compound	functional	energy change in the hop [eV]	migration barrier [eV]
C moving between two O atoms bonded to the same Si⁴⁺ at the Si(001)/SiO₂ interface (model A, around site 29, with Si–O–Si angles of 148° and 165°)	PET-MAD (a learned potential)	1.11	2.89
Si hopping along C(for Si⁰)-Si²⁺-O at a Si(001)/SiO2 interface, model B (entry 46: Si-Si 2.34 Å, Si-O-Si 150°) at +1.4% strain	PET-MAD (a learned potential)	1.25	1.94
C migration along the NH–Si⁴⁺–O path (NH replacing O) at the Si(001)/SiO₂ interface (model A, around site 28, Si–O–Si angles of 148° and 148°)	HSE06 (VASP, on relaxed structures)	0.930	2.76
N hopping along NH(for O)-Si⁴⁺-NH(for O) at a Si(110)/SiO2 interface, model A (around 19: Si-O-Si 139° and 147°) at -1.2% strain	PET-MAD (a learned potential)	-0.111	2.07
As migration along Si²⁺-O-Si³⁺ at a rough Si(001)/SiO₂ interface under +6.0% strain (across site 30, Si-O-Si angle 171°)	r2SCAN (CP2K, on a learned potential's structure)	-0.0592	1.44
O hopping along Si⁰-Si²⁺-BH(for O) at a thick Si(001)/SiO2 interface, model F (entry 52: Si-Si 2.33 Å, Si-O-Si 155°)	PET-MAD (a learned potential)	-0.820	1.48
a-SiO₂ model B at a strain of -2.1% with Se migrating along O-Si(IV)-O around site 47 (Si-O-Si = 129° and 137°)	PET-MAD (a learned potential)	1.07	1.42
O hopping along Si⁰-Si²⁺-O at a Si(001)/SiO2 interface, model B (entry 31: Si-Si 2.34 Å, Si-O-Si 143°) at +2.0% strain with charge -1	r2SCAN (VASP, relaxed, test path: True)	5.16	5.26
B migration along Si⁰–Ge–O (Ge on the Si³⁺ site) at the Si(110)/SiO₂ interface (model A, entry 1, Si–Si = 2.33 Å, ∠Si–O–Si = 125°)	HSE06 (CP2K, on relaxed structures)	-1.07	1.54
Si diffusion via the O–Si⁴⁺–O path at the +0.7%-strained SiO₂/Si(001) interface (model A, hop around site 18, ∠Si–O–Si = 144° and 154°)	HSE06 (CP2K, on relaxed structures)	1.29	1.90
single antimony atom migrating by the Si⁰–Si²⁺–O route at the thick model C Si(001)–SiO₂ interface (no. 30, with Si–Si = 2.33 Å and Si–O–Si = 141°)	HSE06 (VASP, on a learned potential's structure)	-0.514	1.65
B jump along Si(0)-Si(2+)-O in model B of the SiO₂/Si(001) interface (entry 20, with Si-Si distance 2.36 Å and Si-O-Si angle 142°)	HSE06 (CP2K, on relaxed structures)	-0.484	1.10
Li hopping along Si⁰-Si²⁺-O at a Si(001)/SiO2 interface, model A (entry 10: Si-Si 2.37 Å, Si-O-Si 138°) at +6.0% strain	r2SCAN (VASP, relaxed, arrangements: 3, test path: True)	-0.577	0.149
H hopping along Ge(for Si³⁺)-Si³⁺-S(for O) at a Si(110)/SiO2 interface, model H (entry 10: Si-Si 2.32 Å, Si-O-Si 122°) at +3.0% strain	PET-MAD (a learned potential)	-0.513	0.851
S hopping along Sn(for Si³⁺)-Se(for O)-Ge(for Si⁴⁺) at a Si(111)/SiO2 interface, model A (across 20: Si-O-Si 140°)	PET-MAD (a learned potential)	0.0587	0.229
O hopping along Sn(for Si⁰)-Si²⁺-CH2(for O) at a Si(001)/SiO2 interface, model A (entry 10: Si-Si 2.37 Å, Si-O-Si 138°) at +2.0% strain	PET-MAD (a learned potential)	0.881	3.22
Ge diffusion along the Si¹⁺–Se–Si⁴⁺ path (Se substituting for O) in Si(110)/SiO₂ interface model A (across site 28, Si–O–Si bond angle 150°) at a strain of +4.0%	r2SCAN (VASP, on a learned potential's structure, spin orbit: False)	-0.0989	0.698
S hopping along Si⁴⁺-O-Si⁴⁺ in amorphous SiO2, model A (across 28: Si-O-Si 140°)	HSE06 (CP2K, on relaxed structures)	0.231	0.753
N hop via O-Si⁴⁺-O (Si(110)/SiO₂ interface, model A, around site 19, ∠Si-O-Si 139°/147°, strain +4.4%)	PET-MAD (a learned potential)	-0.786	0.582
O hopping along Ge(for Si⁴⁺)-CH2(for O)-Si⁴⁺ in amorphous SiO2 with an oxygen vacancy (across 37: Si-O-Si 147°) at -6.0% strain	HSE06 (CP2K, on relaxed structures)	-0.961	0.0047
Pt hop across Si-O-Si unit no. 2 (123°), along Si(IV)-O-Si(IV), in SiO₂ glass (model A)	PET-MAD (a learned potential)	0.398	0.398
Ga hopping along NH(for O)-Sc(for Si⁴⁺)-O at a Si(110)/SiO2 interface, model C (around 1: Si-O-Si 123° and 144°)	PET-MAD (a learned potential)	-0.198	0.465
O migration along the Si⁰–Si²⁺–CH₂ path (CH₂ substituting for O) at the Si(001)/SiO₂ interface (model A, entry 12, Si–Si bond length 2.33 Å, Si–O–Si bond angle 138°)	DFT-HSE06	1.25	3.53
(001) Si/SiO₂ interface (model B) with palladium diffusing along Si³⁺-Si³⁺-O (entry #1, Si-Si = 2.26 Å, Si-O-Si = 123°)	PET-MAD (a learned potential)	2.17	2.24